{"formula": "a-SiO₂ (4.1 OH/nm²)", "case": "reaction Mo(CO)6 → Mo(CO)5* + CO at a full inhibitor layer of benzotriazole (bound by benzotriazole + OH* → C6H4N3* + H2O; 2.1 per nm²), less one molecule per cell,, 1.45 nm² slab cell, gas phase at 10 Pa", "xc": "transition-state theory on r²SCAN+rVV10", "remark": "not checked against measurements; one patch of a glass that a learned potential made; the reference layer relaxed to a lower form; the slab has a lower form; with estimated vibrations", "log10 k_des (k_des in s⁻¹) for the gaseous product at 250 °C": 11.8, "log10 of the probability of reaction per gas-surface collision at 250 °C": -11.4}